* Al(111) (clean surface), Cl atom (in AlCl2; bonded to Al, and to Al of the surface) of the adsorbed product of the step AlCl3 → AlCl2* + Cl*, surface concentration Γ = 0.91 nm⁻²: r²SCAN ΔSCF on r²SCAN+rVV10 geometries (remark: its lab check passed, but had no case like this; the product may have lower forms) E$_B$(Cl 2p3/2) (E$_F$ = 0, calibrated to one experimental line) 199.14 eV